SrB₂O₅H₂ in #14 | optB86b-vdW | formation enthalpy: -2.31 eV/atom
Sm16AsS15 in Pmmm | r2SCAN meta-GGA | formation enthalpy: -2.29 eV/atom